{"formula": "CH2CHCHCHO* + O* → CH2CHCHCO* + OH* on Rh(211)", "xc": "r2SCAN+rVV10//rev-vdW-DF2", "remark": "not checked against measurements; the slab's lower magnetic state isn't used", "ΔrE for separately adsorbed species [eV]": -0.10}